a Ge dangling bond (backed by two Si and one Ge) near the interface of SiO2 on relaxed Si0.75Ge0.25(001) (0.9 Å into the Si0.75Ge0.25 from interface 1, total charge 0, reaction: Ge• + NH3 → Ge-NH2 + H) was studied in HSE06 hybrid DFT (remark: one path at one site in one model; the bonds that change differ from those named; the released atom ends up bonded, not free; not checked against measurements), where its energy of the transition state with respect to the neutral dangling bond plus free NH3 equals 1.28 eV and its formation energy of the final state from the neutral dangling bond and gas-phase NH3 equals 1.23 eV.